Computed values

| formula | space group | case | theory | remark | result |
|---|---|---|---|---|---|
| monoclinic BiSb3O8 | C2 | - | r2SCAN meta-GGA | - | mean electronic relative permittivity 4.889; long-wavelength refractive index (mean over directions) 2.211 |
| CuNbO3 | C2/m | +1.6% biaxial strain in the (001) plane | r2SCAN meta-GGA | doubtful | mean electronic relative permittivity 5.755; long-wavelength refractive index (mean over directions) 2.399 |
| orthorhombic K4IBrCl2F4 | Amm2 | -3% equibiaxial strain in (001) | GAM | - | mean electronic relative permittivity 2.561; long-wavelength refractive index (mean over directions) 1.600 |
| BeHgS2 | Pmc21 | - | DFT (PBEsol) | doubtful | mean electronic relative permittivity 7.463; long-wavelength refractive index (mean over directions) 2.732 |
| triclinic GaAg2BSSe3 | P1 | +1% equibiaxial strain in (001) | DFT (PBEsol) | doubtful | mean electronic relative permittivity 9.172; long-wavelength refractive index (mean over directions) 3.029 |
| tetragonal mercury beryllium sulfide (HgBe4S5) | I-4m2 | uniaxial strain ∥ [110]: -3%, transverse dimensions constant | r²SCAN+D4 | - | mean electronic relative permittivity 5.715; long-wavelength refractive index (mean over directions) 2.391 |
| tetragonal magnesium zinc telluride (Mg3Zn2Te5) | I-4m2 | - | EV93 | - | mean electronic relative permittivity 6.073; long-wavelength refractive index (mean over directions) 2.464; birefringence (extraordinary less ordinary index) -0.041 |
| BaYAgSSe2 | Cmcm | - | r2SCAN meta-GGA | - | mean electronic relative permittivity 6.332; long-wavelength refractive index (mean over directions) 2.516 |
| monoclinic VCsOBr2Cl2 | C2 | - | r2SCAN meta-GGA | doubtful | mean electronic relative permittivity 3.313; long-wavelength refractive index (mean over directions) 1.820 |
| cubic MoMgSrCdO6 | F-43m | - | r2SCAN meta-GGA | doubtful | mean electronic relative permittivity 5.504; long-wavelength refractive index (mean over directions) 2.346 |
| rhombohedral Al3PO7 | R3m | - | DFT (PBEsol) | - | mean electronic relative permittivity 2.962; long-wavelength refractive index (mean over directions) 1.721; birefringence (extraordinary less ordinary index) -0.012 |
| trigonal Zn3Be3S5Se | P3m1 | +2% equibiaxial strain in (0001) | r²SCAN+D3(BJ) | - | mean electronic relative permittivity 5.281; long-wavelength refractive index (mean over directions) 2.298; birefringence (extraordinary less ordinary index) 0.004 |
| Ba2SrCaTa2O9 | P-3m1 | - | DFT-LDA | - | mean electronic relative permittivity 4.551; long-wavelength refractive index (mean over directions) 2.133; birefringence (extraordinary less ordinary index) -0.033 |
| chalcopyrite MgSiAs2 | I-42d | at 2 GPa | PBEsol+D3(BJ)-ATM | doubtful | mean electronic relative permittivity 10.08; long-wavelength refractive index (mean over directions) 3.174 |
| orthorhombic Sr2BaSiO5 | Fmmm | - | r2SCAN meta-GGA | - | mean electronic relative permittivity 3.368; long-wavelength refractive index (mean over directions) 1.835 |
| monoclinic magnesium telluride | Cm | - | EV93 | - | mean electronic relative permittivity 5.074; long-wavelength refractive index (mean over directions) 2.253 |
| rhombohedral indium aluminum nitride (In2Al3N5) | R3m | +1% equibiaxial strain in (0001) | DFT (PBEsol) | doubtful | mean electronic relative permittivity 6.076; long-wavelength refractive index (mean over directions) 2.465 |
| tetragonal BaSiCl4F2 | I4/mmm | - | DFT (PBEsol) | - | mean electronic relative permittivity 2.440; long-wavelength refractive index (mean over directions) 1.562; birefringence (extraordinary less ordinary index) -0.176 |
| orthorhombic rubidium sodium fluoride (RbNa2F3) | Immm | - | r2SCAN meta-GGA | - | mean electronic relative permittivity 1.908; long-wavelength refractive index (mean over directions) 1.381 |
| monoclinic strontium hafnium platinum oxide (Sr2HfPtO6) | C2/m | +3% equibiaxial strain in (001) | GAM | - | mean electronic relative permittivity 5.637; long-wavelength refractive index (mean over directions) 2.374 |
| monoclinic Ga2TeSSe | Cc | - | DFT (PBEsol) | - | mean electronic relative permittivity 6.859; long-wavelength refractive index (mean over directions) 2.619 |
| monoclinic Y2TeSeF2 | C2/m | +1% equibiaxial strain in (010) | DFT (PBEsol) | doubtful | mean electronic relative permittivity 7.073; long-wavelength refractive index (mean over directions) 2.659 |
| tetragonal K4RbCsTe2H2 | I4/mmm | uniaxial strain ε = -1.5% along [110] | r2SCAN meta-GGA | - | mean electronic relative permittivity 3.634; long-wavelength refractive index (mean over directions) 1.906 |
| FrCsIn2S4 | C2 | - | DFT (PBEsol) | - | mean electronic relative permittivity 4.037; long-wavelength refractive index (mean over directions) 2.009 |